## a bilayer of SnSSe (S-Sn-Se from the bottom) sliding from AbC AbC to AbC BcA stacking, sites lettered from the bottom, anions in capitals
HSE06-D3(BJ) on r2SCAN+rVV10 geometries results
remark: not checked against measurements
change in the electrostatic potential step (vacuum above minus below): 35.0 mV
switchable 2D polarization (half the magnitude of the change in the vertical dipole per area): 0.155 pC/m

## bilayer of boron phosphide on WSSe (S-W-Se from the bottom) sliding from AbA Bc to AbA Ca stacking, stacking listed bottom to top, anions in uppercase, layers strained to a common in-plane lattice constant
optB86b-vdW results
remark: not checked against measurements; only one of the two stackings is stable, so it can't switch
change in the electrostatic potential step (vacuum above minus below): 41.3 mV
switchable 2D polarization (half the magnitude of the change in the vertical dipole per area): 0.183 pC/m

## ZrSSe/ZrSe₂ van der Waals bilayer sliding from AbC AcB to AbC BaC stacking, upper ZrSSe layer with Se facing ZrSe₂, S facing vacuum and Zr in between, stacking listed bottom to top, anions in uppercase, layers strained to a common in-plane lattice constant
HSE06-D3(BJ) on r2SCAN+rVV10 geometries results
remark: not checked against measurements
change in the electrostatic potential step (vacuum above minus below): -120.2 mV
switchable 2D polarization (half the magnitude of the change in the vertical dipole per area): 0.532 pC/m

## a parallel bilayer of H-WTe2 on SnS2 sliding from AbC AbA to AbC BcB stacking, sites lettered from the bottom, anions in capitals, strained to a common lattice
optB86b-vdW results
remark: not checked against measurements; rough, as the gap is nearly or fully closed
change in the electrostatic potential step (vacuum above minus below): 47.6 mV
switchable 2D polarization (half the magnitude of the change in the vertical dipole per area): 0.211 pC/m

## bilayer GeI₂ in antiparallel alignment as it slides from the AbC AcB to the AbC BaC configuration, site order: bottom to top, uppercase = anion
r2SCAN+rVV10 results
remark: not checked against measurements
change in the electrostatic potential step (vacuum above minus below): -9.6 mV
switchable 2D polarization (half the magnitude of the change in the vertical dipole per area): 0.043 pC/m
interlayer binding energy: 12.47 meV/Å²
sliding barrier: 15.42 meV per unit cell
sliding barrier per area: 0.999 meV/Å²
peak interlayer shear stress: 207 MPa

## bilayer of α-In2Se3-type Al2Se3 (fourfold side down) sliding from AbBcA BaAcB to AbBcA CbBaC stacking, site order: bottom to top, uppercase = anion
rev-vdW-DF2 results
remark: not checked against measurements; rough, as the gap is nearly or fully closed
change in the electrostatic potential step (vacuum above minus below): 10.4 mV
switchable 2D polarization (half the magnitude of the change in the vertical dipole per area): 0.046 pC/m